{"compound": "vacuum-separated HfO2 (101) slab containing 5 cation planes and constructed from the tetragonal structure (space group P42/nmc)", "system": "planes indexed using lattice constants 3.6, 3.6, 5.2 Å, after adsorption of 4 H2O on each face of the 45 Å² cell", "method": "LDA on r2SCAN+rVV10 geometries", "remark": "the same calculation in r2SCAN+rVV10 missed its lab check; the bare film is only metastable; it may have no barrier to the lower form; only metastable", "reaction energy per H2O taken up by the bare film (negative if exothermic) [eV]": -1.571}